Calculated properties

crystal; space group; functional; remark; directional harmonic mean hole mass ⟨1/m_h*⟩⁻¹ [m_0]
La2GeBr2; R-3m; rVV10; doubtful; 0.790